Computed values

Crystal & Space group & Case & Theory & Remark & Result & measured \\
\hline
tin carbide (Sn$_{13}$C) & I$\bar{4}$m2, #119 & - & DFT (r2SCAN) & - & cell parameter a 4.487 Å; c-axis lattice parameter 44.77 Å; volumetric mass density 5.730 g/cc; average nearest-neighbor distance 2.732 Å; min. Sn–1NN distance 2.459 Å; largest Sn–ligand distance in the first coordination shell 2.826 Å & - \\
intermetallic NiPtAl$_{12}$ & P$\bar{1}$, #2 & - & optB86b-vdW & - & theoretical band gap 0.00 eV & - \\
AuIn3As2S2 & P-4m2 & - & vdW-DF-C09 & - & atomic volume 26.5 Å³ per atom & - \\
α-Zn$_{3}$P$_{2}$ & - & under biaxial strain of -1% in the (001) plane & revPBE0 & - & theoretical band gap 1.83 eV & unstrained Zn3P2 (P42/nmc): band gap = 1.5 eV \\
Au7Si & Fm-3m & - & DFT (PBEsol) & - & atomic volume 17.1 Å³ per atom & - \\
brownmillerite In$_{2}$Sr$_{2}$O$_{5}$ & Ima2, #46 & -1% strain applied along the [010] axis & DFT (PBEsol) & - & E(ε) − E(0) 0.666 meV atom⁻¹; uniaxial stress (tension positive) -1.243 GPa & - \\
Zr2Ti2Zn & Cmmm & - & hybrid DFT (HSE06) & - & atomic volume 19.2 Å³ per atom & - \\
La$_{2}$GeBr$_{2}$ & P$\bar{3}$m1, #164 & - & rev-vdW-DF2+SOC & - & reciprocal of the direction-averaged inverse hole effective mass 0.852 mₑ & - \\
Ni3Rh3Al2 & Pmmm & on the lattice of Pt3Rh3Al2 & DFT (PBEsol) & - & D(E) averaged from about 0.2 eV below to about 0.2 eV above E$_{F}$ 1.281 states/eV per atom; spin polarisation in the vicinity of the Fermi level -5.98 %; max. atomic spin moment m$_{s}$ 0.261 μ_B & - \\
intermetallic Hf$_{3}$PdCu$_{2}$Zn$_{3}$ & P$\bar{6}$2m, #189 & - & MACE-MPA-0 (machine-learned potential) & - & polycrystalline shear modulus in the Voigt-Reuss-Hill approximation 33.82 GPa; Young's modulus E in the Hill approximation 92.43 GPa; c$_{11}$ 173.4 GPa; c$_{12}$ 76.48 GPa; c$_{13}$ 108.3 GPa; c$_{33}$ 117.5 GPa & - \\
intermetallic Pt$_{2}$RhCo$_{4}$Ni & P4/mmm, #123 & - & DFT (PBEsol) & - & volumetric mass density 13.44 g/cc; average nearest-neighbor distance 2.566 Å; cell parameter a 3.667 Å; c-axis lattice parameter 7.235 Å; ⟨d⟩ from the Pt site to its 12 NNs 2.581 Å & - \\
lead nickel oxide (Pb$_{3}$Ni$_{2}$O$_{5}$) & Cmmm, #65 & - & rev-vdW-DF2 & - & D(E) averaged from about 0.2 eV below to about 0.2 eV above E$_{F}$ 0.555 states/eV per atom; max. atomic spin moment m$_{s}$ 0.234 μ_B & - \\
intermetallic MgY$_{2}$Pd$_{3}$ & P4/mmm, #123 & - & r2SCAN+SOC & doubtful: the k-mesh, or the interpolation on it, may be too coarse & D(E) averaged from about 0.2 eV below to about 0.2 eV above E$_{F}$ 0.445 states/eV per atom & - \\
SnAg$_{4}$Pd$_{2}$Mg$_{8}$Si & C2/m, #12 & - & DFT (r2SCAN) & - & D(E) averaged from about 0.4 eV below to about 0.4 eV above E$_{F}$ 0.271 states/eV per atom & - \\
L12 Ir$_{3}$Sc & Pm$\bar{3}$m, #221 & under 2 GPa & DFT (PBEsol) & - & D(E) averaged from about 0.2 eV below to about 0.2 eV above E$_{F}$ 1.012 states/eV per atom; avg. Fermi velocity v$_{F}$ 4.061 10⁵ m/s; polycrystalline shear modulus in the Voigt-Reuss-Hill approximation 131.4 GPa; Young's modulus E in the Hill approximation 341.5 GPa; c$_{11}$ 384.8 GPa; c$_{12}$ 233.3 GPa & - \\
C$_{30}$H$_{10}$F$_{6}$N$_{2}$O$_{4}$S$_{2}$ & P2$_{1}$/c, #14 & under 4 GPa & MACE-MPA-0+D3(BJ) (machine-learned potential) & without LO-TO splitting & ω$_{max}$(Γ) 3218 cm⁻¹ & - \\